DFT results

Calculations on CsCuZrS3 (Cmcm) with RPBE yield a ΔH_f of -1.22 eV atom⁻¹. With DFT (r2SCAN), we obtain for inyoite (CaB3O3(OH)5·4H2O) a ΔH_f of -1.63 eV atom⁻¹. With PBE0, we obtain for BiSeI (Pnma) a ΔH_f of -0.46 eV atom⁻¹. When it is measured, the formation enthalpy is -27.2 kcal/mol (vapour pressure measurement). Calculations on SbSBr (Pnma) with optB88-vdW yield a ΔH_f of -0.49 eV atom⁻¹.